First-principles data

Crystal & Symmetry & System & Theory & Remark & Result \\
\hline
clean Co(0001) & - & reaction MoOCl4 → MoOCl3* + Cl*, slab cell with a surface area of 0.84 nm² & rev-vdW-DF2//r²SCAN+rVV10 & r2SCAN+rVV10 missed its lab check on barriers; a lower path may exist; its electronic state is in doubt & saddle-point energy relative to the isolated reactants -3.27 eV \\
reduced-density amorphous InGaZnO$_{4}$ (ρ = 4.75 g cm⁻³) & - & O atom (bonded to 1 In and 2 Zn at 1.88 to 2.14 Å), non-defective cell, melt-quench realization 1 & LAK on r²SCAN geometries & such values missed their lab check; a learned potential made the glass; the sign means little, as η is near 1 & ¹⁷O QCC (C_Q) -3.03 MHz \\
4H-Ag & - & - & DFT-r2SCAN & not checked against measurements & Ag-s fraction of the projected DOS at the Fermi energy 53 %; Ag p-state weight in the summed PDOS at E$_{F}$ 30 %; Ag d-orbital share of the PDOS at E$_{F}$ 17 % \\
AlAs & - & P substitutional on Al (P$_{Al}$), defect charge +2, carrier-phonon scattering not included & HSE06 (partly with r²SCAN force constants) + T-matrix and Boltzmann transport & the same calculation in r2SCAN missed its lab check on dopants that give free carriers; the defect's scattering is probably a little low & critical defect concentration for a 10% drop in κ$_{L}$ at room temperature 1.1e+19 cm⁻³; critical defect concentration for a 50% drop in κ$_{L}$ at room temperature 1.7e+20 cm⁻³ \\
cerium-doped Hf$_{0.5}$Zr$_{0.5}$O$_{2}$ in the polar Pca2_1 phase, Ce on 6.25% of cation sites & - & (111) film, -3% biaxial strain, one Hf$_{15}$Zr$_{15}$Ce$_{2}$O$_{64}$ SQS & r²SCAN+rVV10 & - & cell volume per cation 32.88 Å3; d$_{polar}$, anion average, referenced to fluorite sites 0.289 angstrom; average biaxial film stress σ$_{f}$ (compressive negative) -12.9 GPa \\
β-Si$_{3}$N$_{4}$ & P6$_{3}$/m, #176 & vacancy-Ti pair (V$_{N}$–Ti$_{Si}$), charge -3, spin 1, on the N site with 3 Si at a mean 1.74 Å, about Cs symmetry, nucleus: N with 3 Si at 1.71 to 1.83 Å, 3.76 Å from the atom with the most spin, mean of 2 alike & DD-PBE0 on HSE06 geometries & the ground state is unsure & ¹⁴N isotropic hyperfine coupling constant 5.42 MHz; ¹⁴N dipolar HFCC A$_{dip}$ (A∥ = A$_{iso}$ + 2A_dip) 0.34 MHz; ¹⁴N nuclear quadrupole coupling constant -2.28 MHz; ∫(ρ↑ − ρ↓) dV over the atom's Voronoi cell 0.019 electrons \\
clean W(110) & - & surface W atom (bonded to 10 W, and to C of the adsorbate; level with the adsorbate-free surface's top heavy atom; one of 2 alike) beside reacted HfCp2Me2 (split into C10H10Hf (on W) and 2 × CH3 (on W)), surface concentration Γ = 0.88 nm⁻² & RPBE ΔSCF on r²SCAN+rVV10 geometries & its lab check passed, but had no case like this; other products may be lower & tungsten 4f7/2 electron binding energy below the Fermi level after calibration against a single experimental peak 31.16 eV; ΔE$_{B}$(W 4f7/2) relative to the substrate line -0.23 eV \\
InP & F$\bar{4}$3m, #216 & under uniaxial strain perpendicular to (110), in-plane lattice parameters fixed & DFT-r2SCAN & on a k-mesh that may miss the band edges & calculated bandgap under a tensile strain of 0% 1.02 eV; calculated bandgap under a tensile strain of 1.2% 0.92 eV; calculated bandgap under a tensile strain of 3% 0.76 eV; calculated bandgap under a tensile strain of 6% 0.52 eV; calculated bandgap under a tensile strain of 9% 0.33 eV; calculated bandgap under a tensile strain of 12% 0.23 eV \\
single gas-phase pair of neutral Ag and Au atoms & - & lowest-energy electronic solution found, head-on encounter, energy as E$_{CM}$ & scalar-relativistic ωB97M-V & not checked against measurements & internuclear separation at closest approach for E = 1 eV 2.022 angstrom; internuclear separation at closest approach for E = 3 eV 1.927 angstrom; internuclear separation at closest approach for E = 10 eV 1.749 angstrom; internuclear separation at closest approach for E = 30 eV 1.529 angstrom; internuclear separation at closest approach for E = 100 eV 1.252 angstrom; internuclear separation at closest approach for E = 300 eV 0.997 angstrom \\
Mo(acac)2(ad) + O(ad) → Mo(CH$_{3}$C(O)CHC(CH$_{2}$)O)(acac)(ad) + OH(ad) on the (321) face of molybdenum & - & acac: acetylacetonate & RPBE//rev-vdW-DF2 & - & activation energy E$_{a}$ (reference: reactants adsorbed separately) 0.98 eV \\
a shorted capacitor of tetragonal (P4mm) PbTiO3 (001) between Rh-ended RhAl(001) electrodes & - & 16 cation planes thick, ending in TiO2 below and PbO above, CsCl-type RhAl strained to fit the film, abrupt single-domain model & LDA on r²SCAN+rVV10 geometries & not checked against measurements; the electrode is strained by up to 7.8% & energy difference between polarization states (up minus down) -0.11 J/m² \\
the gas-phase dissociative electron attachment e⁻ + MoCl(OEt) → Mo(OEt) + Cl⁻ & - & - & CCSD(T)//ωB97X-D3(BJ) & not checked against measurements & thermochemical threshold E$_{th}$(0 K) 0.82 eV \\